Formula & Symmetry & Functional & Remark & Enthalpy of mixing ΔH_mix from the I-4 end members VHf2NbO8 and VZr2NbO8 [meV atom⁻¹] \\
\hline
VHfZrNbO8 & I-4 & LAK & doubtful: it includes the strain energy of another functional's geometry & 1.333 \\